At the DFT-r2SCAN level, Pt5RhMo2 (Amm2) shows an intensity reflection coefficient at 450 nm of 70 %, an intensity reflection coefficient at 550 nm of 62 %, an intensity reflection coefficient at 633 nm of 63 % and an intensity reflection coefficient at 650 nm of 63 %.

At the DFT-r2SCAN level, Sn4Mg3Ca2 (Cmce) shows an intensity reflection coefficient at 450 nm of 55 %, an intensity reflection coefficient at 550 nm of 51 %, an intensity reflection coefficient at 633 nm of 51 % and an intensity reflection coefficient at 650 nm of 52 %.

At the DFT-r2SCAN level, ordered Hf0.5Ti0.5W7 (Cmmm) shows an intensity reflection coefficient at 450 nm of 53 %, an intensity reflection coefficient at 550 nm of 55 %, an intensity reflection coefficient at 633 nm of 59 % and an intensity reflection coefficient at 650 nm of 59 %.

At the DFT-r2SCAN level, Ru3TaP2 (Pmc21) shows an intensity reflection coefficient at 450 nm of 53 %, an intensity reflection coefficient at 550 nm of 56 %, an intensity reflection coefficient at 633 nm of 55 % and an intensity reflection coefficient at 650 nm of 55 %.

According to DFT-r2SCAN, Fe3B4 (Immm) has an intensity reflection coefficient at 450 nm of 45 %, an intensity reflection coefficient at 550 nm of 46 %, an intensity reflection coefficient at 633 nm of 48 % and an intensity reflection coefficient at 650 nm of 48 %.

According to DFT-r2SCAN, Zn9YCa2 (R-3m) has an intensity reflection coefficient at 450 nm of 50 %, an intensity reflection coefficient at 550 nm of 71 %, an intensity reflection coefficient at 633 nm of 74 % and an intensity reflection coefficient at 650 nm of 74 %.

At the DFT-r2SCAN level, AuLaSrGe (F-43m) shows an intensity reflection coefficient at 450 nm of 63 %, an intensity reflection coefficient at 550 nm of 61 %, an intensity reflection coefficient at 633 nm of 52 % and an intensity reflection coefficient at 650 nm of 50 %.

At the DFT-r2SCAN level, Mg3Ir2Si (Fd-3m) shows an intensity reflection coefficient at 450 nm of 48 %, an intensity reflection coefficient at 550 nm of 49 %, an intensity reflection coefficient at 633 nm of 50 % and an intensity reflection coefficient at 650 nm of 50 %.

At the DFT-r2SCAN level, PdCaSr2Ba (P4/mmm) shows an intensity reflection coefficient at 450 nm of 47 %, an intensity reflection coefficient at 550 nm of 50 %, an intensity reflection coefficient at 633 nm of 53 % and an intensity reflection coefficient at 650 nm of 54 %.

According to DFT-r2SCAN, Bi2GaNi7As2 (I4/mmm) has an intensity reflection coefficient at 450 nm of 59 %, an intensity reflection coefficient at 550 nm of 64 %, an intensity reflection coefficient at 633 nm of 65 % and an intensity reflection coefficient at 650 nm of 65 %.

At the DFT-r2SCAN level, GaCuPt3 (C2/c) shows an intensity reflection coefficient at 450 nm of 50 %, an intensity reflection coefficient at 550 nm of 57 %, an intensity reflection coefficient at 633 nm of 62 % and an intensity reflection coefficient at 650 nm of 63 %.

According to DFT-r2SCAN, Ni3Y4C5 (C2/m) has an intensity reflection coefficient at 450 nm of 38 %, an intensity reflection coefficient at 550 nm of 41 %, an intensity reflection coefficient at 633 nm of 47 % and an intensity reflection coefficient at 650 nm of 48 %.

According to DFT-r2SCAN, InPtSc (P-62m) has an intensity reflection coefficient at 450 nm of 48 %, an intensity reflection coefficient at 550 nm of 60 %, an intensity reflection coefficient at 633 nm of 55 % and an intensity reflection coefficient at 650 nm of 55 %.

According to DFT-r2SCAN, pyrite-type PbO2 (Pa-3) has an intensity reflection coefficient at 450 nm of 22 %, an intensity reflection coefficient at 550 nm of 21 %, an intensity reflection coefficient at 633 nm of 21 % and an intensity reflection coefficient at 650 nm of 21 %.

At the r²SCAN+rVV10 level, Ge2SbTe4 (C2/m) shows an intensity reflection coefficient at 450 nm of 61 %, an intensity reflection coefficient at 550 nm of 59 %, an intensity reflection coefficient at 633 nm of 56 % and an intensity reflection coefficient at 650 nm of 56 %.

According to DFT-r2SCAN, PtRhZr (P63/mmc) has an intensity reflection coefficient at 450 nm of 55 %, an intensity reflection coefficient at 550 nm of 56 %, an intensity reflection coefficient at 633 nm of 56 % and an intensity reflection coefficient at 650 nm of 55 %.

At the DFT-r2SCAN level, ZnNiSb2 (P-3m1) shows an intensity reflection coefficient at 450 nm of 53 %, an intensity reflection coefficient at 550 nm of 61 %, an intensity reflection coefficient at 633 nm of 69 % and an intensity reflection coefficient at 650 nm of 70 %.

At the DFT-r2SCAN level, Pd2PtSn (P4/mmm) shows an intensity reflection coefficient at 450 nm of 63 %, an intensity reflection coefficient at 550 nm of 67 %, an intensity reflection coefficient at 633 nm of 67 % and an intensity reflection coefficient at 650 nm of 67 %.

At the DFT-r2SCAN level, Zn4LaBa3 (P4/mmm) shows an intensity reflection coefficient at 450 nm of 58 %, an intensity reflection coefficient at 550 nm of 62 %, an intensity reflection coefficient at 633 nm of 59 % and an intensity reflection coefficient at 650 nm of 58 %.

According to r²SCAN+rVV10, Y6SbAs3Se2 (C2/m) has an intensity reflection coefficient at 450 nm of 33 %, an intensity reflection coefficient at 550 nm of 27 %, an intensity reflection coefficient at 633 nm of 25 % and an intensity reflection coefficient at 650 nm of 25 %.

According to DFT-r2SCAN, Y6C2NTe3 (C2/m) has an intensity reflection coefficient at 450 nm of 26 %, an intensity reflection coefficient at 550 nm of 35 %, an intensity reflection coefficient at 633 nm of 35 % and an intensity reflection coefficient at 650 nm of 35 %.

According to r²SCAN+rVV10, Th2RbSe6 (Immm) has an intensity reflection coefficient at 450 nm of 22 %, an intensity reflection coefficient at 550 nm of 28 %, an intensity reflection coefficient at 633 nm of 33 % and an intensity reflection coefficient at 650 nm of 34 %.

At the DFT-r2SCAN level, Ba2PdZn4Ga3 (P-4m2) shows an intensity reflection coefficient at 450 nm of 52 %, an intensity reflection coefficient at 550 nm of 54 %, an intensity reflection coefficient at 633 nm of 61 % and an intensity reflection coefficient at 650 nm of 60 %.

At the DFT-r2SCAN level, BaSrPtAg (F-43m) shows an intensity reflection coefficient at 450 nm of 49 %, an intensity reflection coefficient at 550 nm of 48 %, an intensity reflection coefficient at 633 nm of 49 % and an intensity reflection coefficient at 650 nm of 49 %.

At the DFT-r2SCAN level, V3TaC2As2 (P3m1) shows an intensity reflection coefficient at 450 nm of 43 %, an intensity reflection coefficient at 550 nm of 52 %, an intensity reflection coefficient at 633 nm of 55 % and an intensity reflection coefficient at 650 nm of 55 %.

According to DFT-r2SCAN, CuSnAs2 (I-42d) has an intensity reflection coefficient at 450 nm of 34 %, an intensity reflection coefficient at 550 nm of 29 %, an intensity reflection coefficient at 633 nm of 30 % and an intensity reflection coefficient at 650 nm of 31 %.

At the DFT-r2SCAN level, TiZr3Hf3N8 (R-3m) shows an intensity reflection coefficient at 450 nm of 25 %, an intensity reflection coefficient at 550 nm of 17 %, an intensity reflection coefficient at 633 nm of 71 % and an intensity reflection coefficient at 650 nm of 73 %.

At the DFT-r2SCAN level, Ba4O3F (Pm-3m) shows an intensity reflection coefficient at 450 nm of 4 %, an intensity reflection coefficient at 550 nm of 0.0 %, an intensity reflection coefficient at 633 nm of 20 % and an intensity reflection coefficient at 650 nm of 28 %.

According to DFT-r2SCAN, Ga2Cu5Fe (P4/mmm) has an intensity reflection coefficient at 450 nm of 57 %, an intensity reflection coefficient at 550 nm of 63 %, an intensity reflection coefficient at 633 nm of 67 % and an intensity reflection coefficient at 650 nm of 68 %.

At the DFT-r2SCAN level, ordered Mg0.5Zn0.5Ni (I4/mmm) shows an intensity reflection coefficient at 450 nm of 39 %, an intensity reflection coefficient at 550 nm of 56 %, an intensity reflection coefficient at 633 nm of 62 % and an intensity reflection coefficient at 650 nm of 63 %.

At the DFT-r2SCAN level, InNi2Lu2 (P4/mbm) shows an intensity reflection coefficient at 450 nm of 54 %, an intensity reflection coefficient at 550 nm of 57 %, an intensity reflection coefficient at 633 nm of 57 % and an intensity reflection coefficient at 650 nm of 57 %.

According to DFT-r2SCAN, Pd3Mg2La3 (P63/mcm) has an intensity reflection coefficient at 450 nm of 43 %, an intensity reflection coefficient at 550 nm of 60 %, an intensity reflection coefficient at 633 nm of 55 % and an intensity reflection coefficient at 650 nm of 56 %.